Simulation summary

formula; space group; case; theory; remark; result
amorphous In-Ga-Zn oxide (In:Ga:Zn = 1:2:1); -; "Ga atom (with a share of the trapped electrons; neighbours O at 1.84, 1.86 and 1.89 Å; nearest metal In at 2.67 Å; 4.7 Å from the defect) at interstitial H (charge -1; as a hydroxyl; nearest metals Ga at 2.4 Å, In at 2.5 Å, Ga at 3.0 Å, In at 3.3 Å and Ga at 3.3 Å)"; r2SCAN ΔSCF; "not checked against measurements; a learned potential made the glass; metals trap two of the electrons, and in HSE06 such forms are almost never as stable as charge +1; includes a lasting rearrangement of the glass; without the cell's charged background, about 0.2 eV higher per unit of positive charge"; XPS chemical shift ΔEb of the Ga 2p level relative to its mean in the defect-free film -0.17 eV
amorphous InGaZnO4 generated with a cooling rate of 270 K/ps; -; "Ga atom (neighbours O at 1.84, 1.86, 2.09 and 2.16 Å; H at 1.66 Å; nearest metal In at 3.03 Å; 1.66 Å from the defect) at an O vacancy holding one H (charge +1; as H on metal; the missing O was bonded to 2 In and 1 Ga; nearest metals Ga at 1.9 Å, In at 2.3 Å, In at 2.6 Å, Zn at 2.8 Å and In at 3.1 Å)"; HSE06 ΔSCF on r2SCAN geometries; "not checked against measurements; a learned potential made the glass; without the cell's charged background, about 0.2 eV higher per unit of positive charge"; XPS chemical shift ΔEb of the Ga 2p level relative to its mean in the defect-free film 0.59 eV
amorphous Ga2O3 (a-Ga2O3); -; "nearest metal to an H on metal at an O vacancy holding one H (charge -1; with two electrons trapped on metals)"; r2SCAN ΔSCF; "not checked against measurements; a learned potential made the glass; without the cell's charged background, about 0.2 eV higher per unit of positive charge; some sites include a lasting rearrangement of the glass; most sites are probably less stable than at charge +1"; "Ga 2p XPS binding-energy shift from the element's average in the defect-free film (mean over 10 Ga-occupied sites) -0.08 eV; minimum Ga 2p core-level binding-energy shift over 10 Ga sites (relative to the Ga mean in the defect-free film) -0.51 eV; Eb(Ga 2p, highest of 10 Ga sites) − Eb(Ga 2p, defect-free film mean) 0.39 eV; Ga 2p core-level binding energy shift relative to the Ga average in the defect-free film, averaged over the 3 sites bonded to 3 O and 1 H -0.08 eV; Ga 2p core-level binding energy shift relative to the Ga average in the defect-free film, averaged over the 7 sites bonded to 4 O and 1 H -0.07 eV"
diamond cubic Si; Fd-3m; Ga on Si's site next to interstitial F, charge 0, atom: Ga with 1 F at 1.99 Å and 3 Si at 2.35 to 2.36 Å, part of the defect; r2SCAN ΔSCF; "such values missed their lab check, which had only other elements; one k-point can split like atoms by about 0.3 eV"; "Ga 2p BE shift referenced to the gallium-on-silicon defect with charge -1 1.05 eV; initial-state contribution to the Ga 2p core-level shift relative to substitutional Ga on the Si site in charge state -1 0.78 eV; Ga 2p XPS shift due to final-state effects (referenced to gallium substituting for silicon in the -1 charge state) 0.27 eV"
amorphous In-Ga oxide (In:Ga = 3:1); -; "Ga atom (with a share of the trapped electrons; neighbours O at 1.85, 1.93 and 1.94 Å; nearest metal In at 2.71 Å; 1.51 Å from the defect) at an O vacancy (charge 0; the missing O was bonded to 1 In and 2 Ga; nearest metals Ga at 1.5 Å, In at 1.9 Å, Ga at 2.4 Å, Ga at 2.7 Å and Ga at 3.5 Å)"; LAK ΔSCF on r2SCAN geometries; "not checked against measurements; a learned potential made the glass"; XPS chemical shift ΔEb of the Ga 2p level relative to its mean in the defect-free film -0.67 eV
amorphous In-Ga-Zn oxide (In:Ga:Zn = 2:2:1); -; "Ga atom (neighbours O at 1.83, 1.86, 1.91, 1.94 and 2.19 Å; nearest metal Ga at 2.86 Å), defect-free, quenched sample 4"; r2SCAN ΔSCF; "not checked against measurements; a learned potential made the glass"; XPS chemical shift ΔEb of the Ga 2p level relative to its mean in the defect-free film -0.19 eV
wurtzite gallium mononitride; -; pair made of N-site O and a missing N atom, charge 0, atom: Ga with 2 N at 2.00 Å, 1 O at 2.20 Å and 1 Ga at 2.65 Å, 1.7 Å from the defect; PBEsol ΔSCF on r2SCAN geometries; such values missed their lab check, which had only other elements; Ga 2p binding energy shift with respect to the pristine bulk -0.14 eV
amorphous mixed oxide of indium, gallium and zinc in the atomic proportions 1:3:6; -; "Ga atom (neighbours O at 1.87, 1.94 and 1.94 Å; H at 1.59 Å; nearest metal Zn at 2.81 Å; 1.59 Å from the defect) at interstitial H (charge -1; as H on metal; nearest metals Ga at 1.6 Å, Ga at 2.3 Å, Zn at 2.6 Å, Zn at 3.1 Å and Zn at 3.3 Å)"; r2SCAN ΔSCF; "not checked against measurements; a learned potential made the glass; usually not the lowest form at this charge; without the cell's charged background, about 0.2 eV higher per unit of positive charge"; XPS chemical shift ΔEb of the Ga 2p level relative to its mean in the defect-free film -0.22 eV
amorphous mixed oxide of indium, gallium and zinc in the atomic proportions 1:3:2; -; "nearest metal to an H on metal at an O vacancy holding one H (charge -1; with two electrons trapped on metals)"; HSE06 ΔSCF on r2SCAN geometries; "not checked against measurements; a learned potential made the glass; without the cell's charged background, about 0.2 eV higher per unit of positive charge; some sites may ionize in a larger cell; some sites include a lasting rearrangement of the glass; most sites are probably less stable than at charge +1"; "Ga 2p XPS binding-energy shift from the element's average in the defect-free film (mean over 10 Ga-occupied sites) -0.18 eV; minimum Ga 2p core-level binding-energy shift over 10 Ga sites (relative to the Ga mean in the defect-free film) -0.52 eV; Eb(Ga 2p, highest of 10 Ga sites) − Eb(Ga 2p, defect-free film mean) 0.13 eV; Ga 2p core-level binding energy shift relative to the Ga average in the defect-free film, averaged over the 7 sites bonded to 3 O and 1 H -0.23 eV; Ga 2p core-level binding energy shift relative to the Ga average in the defect-free film, averaged over the 3 sites bonded to 4 O and 1 H -0.04 eV"
Al2O3/cation-terminated In0.5Ga0.5As(001); -; "Ga atom (bonded to 1 O at 1.80 Å and 2 As at 2.42 to 2.50 Å; 0.0 Å from the defect's centre; 0.9 Å into the In0.5Ga0.5As from the interface) at a Ga dangling bond (backed by two As and one O) (charge +1; 0.9 Å into the In0.5Ga0.5As from the interface) in a stack"; HSE06 ΔSCF; "atoms' shifts narrowly missed their lab check; one small model of the interface; the alloy is an ordered stand-in"; ΔEB(Ga 2p) with respect to the mean EB inside the In0.5Ga0.5As without the defect 0.82 eV
amorphous Ga-Zn oxide (Ga:Zn = 2:1); -; "Ga atom (neighbours O at 1.83, 1.84 and 1.88 Å; H at 1.56 Å; nearest metal Ga at 2.96 Å; 1.56 Å from the defect) at interstitial H (charge -1; as H on metal; nearest metals Ga at 1.6 Å, Ga at 2.1 Å, Ga at 2.9 Å, Zn at 3.1 Å and Zn at 3.2 Å)"; LAK ΔSCF on r2SCAN geometries; "not checked against measurements; a learned potential made the glass; usually not the lowest form at this charge; includes a lasting rearrangement of the glass; without the cell's charged background, about 0.2 eV higher per unit of positive charge"; XPS chemical shift ΔEb of the Ga 2p level relative to its mean in the defect-free film -0.44 eV
amorphous mixed oxide of indium, gallium and zinc in the atomic proportions 3:1:2; -; "Ga atom (neighbours O at 1.83, 1.86, 1.90 and 1.91 Å; nearest metal In at 3.23 Å), no defects, quench #5"; HSE06 ΔSCF on r2SCAN geometries; "not checked against measurements; a learned potential made the glass"; XPS chemical shift ΔEb of the Ga 2p level relative to its mean in the defect-free film -0.07 eV
amorphous mixed oxide of indium, gallium and zinc in the atomic proportions 1:1:2; -; metal with a share of the trapped electrons at an O vacancy (charge 0); HSE06 ΔSCF on r2SCAN geometries; "not checked against measurements; a learned potential made the glass; some sites include a lasting rearrangement of the glass"; "Ga 2p XPS binding-energy shift from the element's average in the defect-free film (mean over 14 Ga-occupied sites) -0.37 eV; minimum Ga 2p core-level binding-energy shift over 14 Ga sites (relative to the Ga mean in the defect-free film) -0.85 eV; Eb(Ga 2p, highest of 14 Ga sites) − Eb(Ga 2p, defect-free film mean) 0.11 eV; 1σ of the Ga 2p CLS (N = 14 sites with Ga as that atom) 0.27 eV"
amorphous Ga-Zn mixed oxide with a molar Ga-to-Zn ratio of 5:1; -; "Ga atom (with a share of the trapped electrons; neighbours O at 1.89, 1.91 and 1.95 Å; nearest metal Ga at 2.48 Å; 3.94 Å from the defect) at interstitial H (charge -1; as a hydroxyl; nearest metals Ga at 2.3 Å, Zn at 2.4 Å, Ga at 2.5 Å, Ga at 2.6 Å and Ga at 2.7 Å)"; HSE06 ΔSCF on r2SCAN geometries; "not checked against measurements; a learned potential made the glass; metals trap two of the electrons, and in HSE06 such forms are almost never as stable as charge +1; includes a lasting rearrangement of the glass; without the cell's charged background, about 0.2 eV higher per unit of positive charge"; XPS chemical shift ΔEb of the Ga 2p level relative to its mean in the defect-free film -0.48 eV
amorphous In-Ga mixed oxide with a molar In-to-Ga ratio of 1:5; -; "Ga atom (with a share of the trapped electrons; neighbours O at 1.91, 1.94, 2.05 and 2.14 Å; nearest metal In at 2.64 Å; 1.76 Å from the defect) at an O vacancy (charge 0; the missing O was bonded to 1 In and 2 Ga; nearest metals In at 1.5 Å, Ga at 1.8 Å, Ga at 2.5 Å, Ga at 3.4 Å and Ga at 3.7 Å)"; LAK ΔSCF on r2SCAN geometries; "not checked against measurements; a learned potential made the glass"; XPS chemical shift ΔEb of the Ga 2p level relative to its mean in the defect-free film -0.35 eV
amorphous mixed oxide of indium, gallium and zinc in the atomic proportions 4:2:3; -; "Ga atom (with a share of the trapped electrons; neighbours O at 1.85, 1.96 and 1.98 Å; nearest metal Zn at 2.46 Å; 2.91 Å from the defect) at an O vacancy holding one H (charge -1; as H on metal; the missing O was bonded to 2 In and 1 Ga; nearest metals In at 1.9 Å, In at 2.1 Å, Ga at 2.9 Å, In at 3.1 Å and Ga at 3.2 Å)"; r2SCAN ΔSCF; "not checked against measurements; a learned potential made the glass; it may ionize in a larger cell; metals trap two of the electrons, and in HSE06 such forms are almost never as stable as charge +1; includes a lasting rearrangement of the glass; without the cell's charged background, about 0.2 eV higher per unit of positive charge"; XPS chemical shift ΔEb of the Ga 2p level relative to its mean in the defect-free film -0.55 eV